Q: What does transition-state theory on r2SCAN+rVV10 give for the reaction O-H* + HfCp(OMe)3 → O-Hf(OMe)3* + CpH (HfCp(OMe)3 = (cyclopentadienyl)trimethoxohafnium) on amorphous SiO2 film surface with an areal OH density of 4.1/nm² (1.45 nm² cell, gas at 10 Pa) (remark: this method missed its lab check on sticking probabilities; one patch of a glass that a learned potential made; the adsorbed and transition states count from slightly different forms of the surface; the reference surface relaxed to a lower form; the slab has a lower form; with estimated vibrations)?
A: The common logarithm of the net per-site reaction rate in s⁻¹ at 150 °C, competition from other reactions ignored is -1.3, the common logarithm of the net per-site reaction rate in s⁻¹ at 250 °C, competition from other reactions ignored is -2.1, the common logarithm of the net per-site reaction rate in s⁻¹ at 350 °C, competition from other reactions ignored is -2.7 and the common logarithm of the net per-site reaction rate in s⁻¹ at 450 °C, competition from other reactions ignored is -3.1.